Compound	Symmetry	System	Functional	Remark	Result
Ba3FeBi2O9	P-3m1	-	OFR2	-	near-Fermi-level density of states (DOS, window half-width ≈ 0.4 eV) 0.129 states/eV per atom; spin polarization around the Fermi energy 20.22 %; maximum spin magnetic moment on a single atom 3.595 Bohr magnetons
La10PN	P2/m	-	AM05	-	near-Fermi-level density of states (DOS, window half-width ≈ 0.4 eV) 1.244 states/eV per atom
Sc4TiVNi6	C2/m	pressure: 15 GPa	vdW-DF-C09	-	near-Fermi-level density of states (DOS, window half-width ≈ 0.4 eV) 0.872 states/eV per atom
MnMoS4	P2/m	-	r2SCAN+rVV10	-	near-Fermi-level density of states (DOS, window half-width ≈ 0.4 eV) 0.411 states/eV per atom; spin polarization around the Fermi energy 41.75 %; frequency of the highest optical mode at Γ in the computed cell 362.1 cm-1; maximum spin magnetic moment on a single atom 3.332 Bohr magnetons
TaNbCo4Al6	I4/mmm	-	PBEsol+SOC	-	near-Fermi-level density of states (DOS, window half-width ≈ 0.4 eV) 0.529 states/eV per atom
Cd2STe	I41/amd	-	LAK	-	near-Fermi-level density of states (DOS, window half-width ≈ 0.4 eV) 0.215 states/eV per atom
ScTeSe	Cm	-	rev-vdW-DF2	-	near-Fermi-level density of states (DOS, window half-width ≈ 0.4 eV) 0.150 states/eV per atom
ZrSc2Al9	P-3m1	-	DFT-HSE06	-	near-Fermi-level density of states (DOS, window half-width ≈ 0.4 eV) 0.268 states/eV per atom
Mg2Sn4Bi3As	Cm	-	DFT (LDA)	-	near-Fermi-level density of states (DOS, window half-width ≈ 0.4 eV) 0.384 states/eV per atom
AlGaTe2	P4/mmm	-	DFT-r2SCAN	-	near-Fermi-level density of states (DOS, window half-width ≈ 0.4 eV) 0.347 states/eV per atom; frequency of the highest optical mode at Γ in the computed cell 146.6 cm-1
diamond-structure metallic lead	-	-	DFT-r2SCAN	-	near-Fermi-level density of states (DOS, window half-width ≈ 0.4 eV) 0.273 states/eV per atom; frequency of the highest optical mode at Γ in the computed cell 113.4 cm-1
Ti2Mo2Se5Te3	P3m1	+3% biaxial strain in the (0001) plane	r2SCAN+rVV10	-	near-Fermi-level density of states (DOS, window half-width ≈ 0.4 eV) 0.333 states/eV per atom; total energy per atom referenced to zero strain 20.34 meV/atom; average in-plane stress (tensile positive) 4.542 GPa
Co4HfNbSi4	Cmmm	-	BLYP	-	near-Fermi-level density of states (DOS, window half-width ≈ 0.4 eV) 0.643 states/eV per atom; energy relative to the composition-weighted average of Co2HfSi2 and Co2NbSi2 in their I4/mmm forms 1.099 meV/atom
HfFeS2	P-31m	-	DFT (LDA)	not the ground state	near-Fermi-level density of states (DOS, window half-width ≈ 0.4 eV) 0.832 states/eV per atom; spin polarization around the Fermi energy -41.05 %; maximum spin magnetic moment on a single atom 2.588 Bohr magnetons
WSTe	F-43m	-	DFT-HSE06	-	near-Fermi-level density of states (DOS, window half-width ≈ 0.4 eV) 0.546 states/eV per atom
Pb4S6SeTe	R3m	fixed Sn4S6SeTe cell	rev-vdW-DF2	-	near-Fermi-level density of states (DOS, window half-width ≈ 0.4 eV) 0.407 states/eV per atom